With PBE0-D3(BJ)//ωB97X-D3(BJ), we obtain for the gas-phase dissociative ionization e⁻ + Se(OH)(OiPr) → Se(OiPr)⁺ + OH + 2 e⁻ (remark: not checked against measurements) an E_th (thermochemical, 0 K) of 11.10 eV.
Calculations on a Ga atom (bonded to 4 O; 3.75 Å from the defect) at an O vacancy holding one H (charge -1; as H on metal; the missing O was bonded to 3 In and 1 Ga; nearest metals Ga at 2.0 Å, Ga at 2.2 Å, In at 2.3 Å, In at 2.3 Å and In at 2.9 Å) in InGaZnO4 in the amorphous state with DFT (r2SCAN) (remark: such values missed their lab check; a learned potential made the glass; metals trap two of the electrons, and in HSE06 such forms are almost never as stable as charge +1; includes a lasting rearrangement of the glass) yield a ⁷¹Ga QCC (C_Q) of 15.0 MHz and a quadrupole asymmetry parameter η of 0.53.
Calculations on the dissociation of adsorbed CHCHCCHO into adsorbed CHCHCCH and O on Cu(111) with rev-vdW-DF2 yield a length of the breaking C-O bond in the transition state of 2.11 angstrom, a ν_imag of the transition state (magnitude, slab frozen) of 241 1/cm, a net QTAIM charge on the adsorbate in the transition state of -1.42 e and a ZPE correction to E_a,fwd of -0.09 eV.
Calculations on an In atom (neighbours O at 2.11, 2.17 and 2.23 Å; H at 2.11 Å; nearest metal Ga at 3.19 Å; 2.07 Å from the defect) with the most spin in its sphere at an O vacancy holding one H (charge 0; as H on metal; the missing O was bonded to 1 In and 3 Ga; nearest metals Ga at 2.1 Å, In at 2.1 Å, Ga at 2.3 Å, Ga at 2.4 Å and Ga at 3.3 Å) in a-InGaO (In:Ga = 1:2) with LAK on r2SCAN geometries (remark: not checked against measurements; a learned potential made the glass; the isotropic part lacks core polarization; this form is never the stable one in HSE06) yield a ¹¹⁵In Fermi contact hyperfine coupling of 7212 MHz, a ¹¹⁵In hyperfine coupling tensor principal component (smallest in magnitude) of 7125 MHz, a principal ¹¹⁵In hyperfine coupling constant of intermediate magnitude of 7128 MHz and a principal ¹¹⁵In hyperfine coupling constant of greatest magnitude of 7384 MHz.
Calculations on an O atom (bonded to 2 In, 1 Ga and 1 Zn at 1.96 to 2.16 Å) in non-crystalline In–Ga–Zn oxide with [In]:[Ga]:[Zn] = 2:1:1 (defect-free, quenched sample 2) with r2SCAN with semicore states (remark: such values missed their lab check; a learned potential made the glass) yield a C_Q (e²qQ/h) of ¹⁷O of -2.43 MHz.
With TASK, we obtain for oxygen vacancy near the a-SiO2/a-InGaZnO4 interface (model 2) (1.3 Å into the amorphous InGaZnO4 from interface 2) (remark: one site in one model; the glass itself may hold the carrier; a lower structure may be missing; the same calculation in HSE06 missed its lab check) a (+2/0) charge transition level above the a-InGaZnO4 VBM of 1.97 eV.
Calculations on migration of the N(O)–V(O) pair in baddeleyite-type hafnium oxide (path: the lowest for long-range travel along one line, charge -1) with DFT (r2SCAN) (remark: a rival form or path lies close; not checked against measurements) yield a ΔP_min, lowest principal value of the transition-state elastic dipole tensor less the orientational average of the ground-state one (P > 0 for expansion) of -5.0 eV, a ΔP_2 (ΔP_1 ≤ ΔP_2 ≤ ΔP_3), principal values of the saddle-point elastic dipole minus the orientation-averaged ground-state dipole, positive = expansive of -1.9 eV and a ΔP_max, largest principal elastic dipole of the transition state after subtracting the orientation-averaged ground-state dipole (positive for dilatation of the crystal) of 3.2 eV.
Calculations on the reaction SiHCl3(g) → SiCl3* + H* (dissociative adsorption) at the two atoms of one dimer (bare Si and bare Si) on clean silicon (001) surface with a 2×1 reconstruction (2.36 nm² cell) with RPBE//r2SCAN+rVV10 (remark: not checked against measurements) yield an adsorption energy before reaction (negative if bound) of 0.15 eV and a product energy referenced to the separated reactants of -1.53 eV.
With rev-vdW-DF2, we obtain for the dissociation of adsorbed NH2NH into adsorbed NHNH and H on Mo(321) (remark: this method missed its lab check) an intrinsic activation energy of the surface step, from the adsorbed reactant of 0.80 eV.
With DFT-LDA, we obtain for Mg/Sn co-substituted wurtzite GaN with cation-site fractions of 4.17% Mg and 4.17% Sn (stress-free, one quasi-random Ga44Mg2Sn2N48 cell, single domain) (remark: not checked against measurements) a second-order elastic constant C11 of 350 GPa, a second-order elastic constant C12 of 135 GPa, a second-order elastic constant C13 of 100 GPa, a second-order elastic constant C33 of 386 GPa and a second-order elastic constant C44 of 91 GPa.
With DFT (PBEsol), we obtain for the band of the C-H stretch of CH3 bonded to N (the lower in wavenumber of 2 such; 2 modes per cell) at the reacting site before the step NMe2* + H* → HNMe2 (earlier: HNMe2 dissociates at a bond to H) on bare Ru(0001) (1.0 nm² cell) (remark: such values missed their lab check in r2SCAN+rVV10) an intensity-weighted band centre (harmonic) of 2644 1/cm.
Calculations on a Ti(Si)-H(i) pair in beta-silicon nitride (charge 0, spin 1/2, about Cs symmetry, nucleus: Ti with 5 N at 1.91 to 2.54 Å and 1 H at 2.32 Å, part of the defect and with the most spin) with hybrid DFT (HSE06) yield a Voronoi spin population of the atom of 0.861 electrons, a net s-electron spin within the atom's projector augmented-wave sphere of 0.006 electrons, a p-orbital spin population in the atom's PAW sphere of 0.006 electrons and a d-orbital spin population in the atom's PAW sphere of 0.819 electrons.
With DFT (r2SCAN), we obtain for Si3Ge (space group P-4m2) with 4.17% of the Si atoms replaced by N (1.5×10²¹ cm⁻³) (ordered alloy, periodic array of neutral dopants, site beside 4 Si, at the undoped r2SCAN lattice, site symmetry m, no spin-orbit coupling) (remark: not checked against measurements; another form is close in energy, and other methods may prefer it) a doping-induced shift of the lowest level of the split valence band edge (minority spin) of -0.126 eV, a host VBM character of the lowest VBM-derived minority-spin level of 57 %, a change in energy with doping of the next-to-lowest level split from the top of the valence band, for minority spin of -0.017 eV and a minority-spin spectral weight of the second-lowest level of the split valence band edge of 21 %.
With a mean-field microkinetic model on r2SCAN+rVV10//rev-vdW-DF2 (worse than guessing on published processes), we obtain for thermal ALD of TiSi2 on Si-terminated C49-TiSi2(021) (axes a < c < b) from Ti(N(CH3)2)4, then SiH2Cl2 (doses: 10 Pa for 2 s then 100 Pa for 10 s, with 5 s purges) (remark: this model missed its lab check; the model has no sink for the precursor's carbon, so any that stays limits growth; no growth of TiSi2, with solid Si3N4 favoured; that may be false, as this functional puts deposition too far uphill) a net Si loading per cycle at T = 400 °C of 0.00 atoms/nm² and a net Ti loading per cycle at T = 400 °C of 0.00 atoms/nm².
Calculations on tetrakis(dimethylamido)hafnium adsorbed on a full inhibitor layer of ethanol (bound by EtOH + OH* → C2H5O* + H2O; 3.4 per nm²), less one molecule per cell, on amorphous MoO3 with 4.1 OH per nm² (a model of molybdenum's native oxide) (1.46 nm² cell) with transition-state theory on r2SCAN+rVV10 (remark: not checked against measurements; a structure isn't fully relaxed; one patch of a glass that a learned potential made; with estimated vibrations) yield an Arrhenius parameter E_a of molecular desorption at 250 °C of 2.09 eV, a log10 of the attempt frequency for molecular desorption in s⁻¹ at 250 °C of 20.4, a base-10 logarithm of the rate constant for desorption of the intact molecule in s⁻¹ at 150 °C of -4.5, a base-10 logarithm of the rate constant for desorption of the intact molecule in s⁻¹ at 250 °C of 0.2 and a base-10 logarithm of the rate constant for desorption of the intact molecule in s⁻¹ at 350 °C of 3.5.
Calculations on the gas-phase reaction in which SiH2Cl2 adds oxidatively to the acetylacetonato complex Rh(acac)(CO) to produce Rh(SiH2Cl)(acac)Cl(CO) (acac: acetylacetonate) with transition-state theory with Eckart tunneling on PW6B95-D3(BJ)//ωB97X-D3(BJ) (remark: the same calculation in ωB97M-V missed its lab check on rates; in ωB97M-V at 300 °C it's limited by collisions, so only an upper bound; overstated, as the saddle lies below the reactants; may be far slower at low pressure) yield a log10(k_∞/cm³ molecule⁻¹ s⁻¹) at 100 °C of -9.6, a log10(k_∞/cm³ molecule⁻¹ s⁻¹) at 200 °C of -9.5, a log10(k_∞/cm³ molecule⁻¹ s⁻¹) at 300 °C of -9.5 and a log10(k_∞/cm³ molecule⁻¹ s⁻¹) at 400 °C of -9.6.
With DFT (r2SCAN), we obtain for an O atom (bonded to 1 In and 2 Ga at 1.84 to 2.19 Å) in amorphous In-Ga oxide (In:Ga = 1:1) (defect-free, quenched sample 3) (remark: such values missed their lab check; a learned potential made the glass) a C_Q (e²qQ/h) of ¹⁷O of 5.01 MHz and a quadrupole asymmetry parameter η of 0.31.
Calculations on the initial uptake of Mo(C6H6)2 after the inhibitor butanethiol (100 Pa; a full layer wherever it stays) on pristine TiN(100) against an amorphous SiO2 surface carrying 4.1 OH groups per nm² (precursor at 10 Pa) with transition-state theory on optB88-vdW//r2SCAN+rVV10 (no better than guessing on published processes) (remark: r2SCAN+rVV10 missed its lab check on sticking probabilities; first steps on ideal surfaces, not a film's selectivity; one patch of a glass that a learned potential made; the limits are for a further step that takes 1 s or no time; the slab has a lower form; this approach missed its lab check on selectivity; uptake on SiO2 may be too low; uptake on TiN(100) may be too low) yield a lower end of the estimated range of log10 of the TiN(100) versus SiO2 uptake-rate ratio at 150 °C of -67.4, a lower end of the estimated range of log10 of the TiN(100) versus SiO2 uptake-rate ratio at 250 °C of -54.7, a lower end of the estimated range of log10 of the TiN(100) versus SiO2 uptake-rate ratio at 350 °C of -45.9, a log10(r_TiN(100)/r_SiO2) upper bound (150 °C) of -64.0, a log10(r_TiN(100)/r_SiO2) upper bound (250 °C) of -49.0 and a log10(r_TiN(100)/r_SiO2) upper bound (350 °C) of -38.9.
Calculations on RhH(PF3)* → RhH* + PF3* on Rh(111) with harmonic transition-state theory on RPBE//rev-vdW-DF2 yield a common logarithm of the rate constant of the back reaction in s⁻¹ per site, at 300 °C and unit coverages of 11.3.
With hybrid DFT (HSE06), we obtain for Lu5Ir3 [P6_3/mcm] (r2SCAN structure) a ρ₀λ product along a (constant mean free path approximation) of 27.4 ×10⁻¹⁶ Ω m², a (ρ₀λ)_c, constant mean free path of 29.4 ×10⁻¹⁶ Ω m² and a product of bulk resistivity and electron mean free path ρ_0λ (constant λ, conductivity averaged over directions) of 28.1 ×10⁻¹⁶ Ω m².
Calculations on a full inhibitor layer of aniline (bound by aniline → C6H6N* + ½ H2) on bare WC(0001), ending in W (0.88 nm² cell, 3.4 molecules per nm²) with r2SCAN+rVV10 (remark: another form of the layer is likelier) yield a mean N-W bond length to the surface of 2.32 angstrom, a mean C-W bond length to the surface of 2.35 angstrom, a mean charge of a molecule's largest adsorbed fragment from Bader analysis of -1.32 e and a shift in the slab cell's dipole moment on inhibitor coverage, relative to the uninhibited surface (positive end towards vacuum counted as positive) of 1.19 e Å.
Calculations on the reaction O-H* + MoCl5 → O-MoCl4* + HCl at a full inhibitor layer of aniline (bound by aniline + OH* → C6H6N* + H2O; 3.9 per nm²), less one molecule per cell, on amorphous Ta2O5 with 4.7×10¹⁴ OH/cm² (1.27 nm² cell) with rev-vdW-DF2//r2SCAN+rVV10 (remark: not checked against measurements; one patch of a glass that a learned potential made; the slab has a lower form) yield an E_TS − E(separated reactants) of 0.08 eV, an inhibitor-induced shift in transition-state energy (inhibited minus uninhibited surface, each at its best site) of 2.02 eV, a ΔE_rxn (separated reactants → adsorbed products) of -0.34 eV and a reaction energy from the separated reactants to the separated products of -0.14 eV.
Calculations on the gas-phase dissociation TiCl(NMe2) → TiCl + NMe2 with r2SCAN-D4//ωB97X-D3(BJ) (remark: not checked against measurements) yield a bond dissociation energy at 0 K of 3.50 eV.
Calculations on the aqueous equilibrium [Ce(SO4)(H2O)7]⁺ + SO4²⁻ ⇌ [Ce(SO4)2(H2O)6]⁻ + H2O (ligand, in any protonation state: sulfate) with PBE0-D3(BJ)/SMD//B3LYP-D4 with no outer waters (remark: the same calculation in ωB97M-V/SMD missed its lab check; the method's mean absolute error on like measurements is 8.8 log units) yield a base-10 logarithm of the binding constant K at 25 °C of 8.3.
With r2SCAN+rVV10, we obtain for a 5-layer stack of BN in Ab Bc Ab Ca Ab stacking (sites lettered from the bottom, anions in capitals) (remark: not checked against measurements) an interlayer E_bind (per interface) of 21.53 meV Å⁻².
Calculations on silicon carbide (SiC) [P6_3mc] (4H polytype, in shear on (10-11) along [-12-10], other stresses relaxed) with DFT (r2SCAN) yield a bond distance r_Si–C (bond with the largest elongation, shear strain 0%) of 1.883 angstrom, a bond distance r_Si–C (bond with the largest elongation, shear strain 1.4%) of 1.888 angstrom, a bond distance r_Si–C (bond with the largest elongation, shear strain 3.5%) of 1.898 angstrom, a bond distance r_Si–C (bond with the largest elongation, shear strain 7%) of 1.913 angstrom, a bond distance r_Si–C (bond with the largest elongation, shear strain 10.5%) of 1.930 angstrom and a bond distance r_Si–C (bond with the largest elongation, shear strain 14%) of 1.948 angstrom.
With HSE06 on r2SCAN geometries, we obtain for an In atom (bonded to 5 O; 3.40 Å from the defect) at an O vacancy holding one H (charge +1; as H on metal; the missing O was bonded to 1 In and 2 Ga; nearest metals Ga at 1.8 Å, Ga at 2.2 Å, In at 2.3 Å, In at 3.2 Å and Ga at 3.2 Å) in a-InGaO (In:Ga = 3:1) (remark: such values missed their lab check, which had only other elements; a learned potential made the glass) a ¹¹⁵In NMR quadrupolar coupling parameter C_Q of 238 MHz.
With DFT (r2SCAN), we obtain for an In atom (bonded to 6 O; 3.44 Å from the defect) at interstitial H (charge -1; as H on metal; nearest metals In at 1.8 Å, Ga at 1.8 Å, In at 3.1 Å, Ga at 3.1 Å and In at 3.4 Å) in amorphous In-Ga-Zn oxide (In:Ga:Zn = 3:1:1) (remark: such values missed their lab check, which had only other elements; a learned potential made the glass; usually not the lowest form at this charge) a ¹¹⁵In NMR quadrupolar coupling parameter C_Q of -142 MHz and a quadrupole asymmetry parameter η of 0.48.
With DFT (r2SCAN), we obtain for an In atom (with a share of the trapped electrons; neighbours O at 2.10, 2.10, 2.11 and 2.11 Å; nearest metal Zn at 2.95 Å; 2.48 Å from the defect) at an O vacancy (charge 0; the missing O was bonded to 2 In and 2 Zn; nearest metals In at 1.7 Å, Zn at 2.3 Å, In at 2.5 Å, Zn at 2.6 Å and Zn at 3.1 Å) in a-InZnO (In:Zn = 1:3) (remark: such values missed their lab check, which had only other elements; a learned potential made the glass; it may ionize in a larger cell; includes a lasting rearrangement of the glass) a ¹¹⁵In NMR quadrupolar coupling parameter C_Q of 157 MHz and a quadrupole asymmetry parameter η of 0.81.
With r2SCAN+rVV10, we obtain for Pca2₁ HfO2 with 12.5% Gd on cation sites, compensated by vacancies on 3.12% of O sites (stress-free, one quasi-random Hf28Gd4O62 cell, single domain, axis 1 the long one and 3 along the polarization as counted from fluorite) (remark: not checked against measurements) a piezoelectric tensor element e33 of -0.82 C/m2, a piezoelectric tensor element e31 of -0.23 C/m2, a piezoelectric tensor element e32 of -1.10 C/m2, a piezoelectric tensor element e15 of 0.23 C/m2 and a piezoelectric tensor element e24 of 0.65 C/m2.
Calculations on SiMe3Cl adsorbed on a free sheet of graphene (coverage 0.77 per nm², intact) with r2SCAN+rVV10 (remark: not checked against measurements) yield a binding energy to the surface (negative if bound) of -0.36 eV.
With optB88-vdW//r2SCAN+rVV10, we obtain for the reaction [C5H7O2]* + Ru(EtCp)2 → EtCp* + [C5H7O2]Ru(EtCp)* (Ru(EtCp)2 = bis(ethylcyclopentadienyl)ruthenium) at a full inhibitor layer of acetylacetone (enol) (bound by Hacac + OH* → C5H7O2* + H2O; 2.8 per nm²) on native cobalt oxide, modelled as wurtzite CoO(0001) with 5.7 bridging OH/nm² (1.40 nm² cell) (remark: not checked against measurements; a structure isn't fully relaxed; from a constrained structure, not a true saddle; this method nearly closes the oxide's gap) an E_TS − E(separated reactants) of 5.00 eV and a ΔE‡ (from the adsorbed state) of 6.02 eV.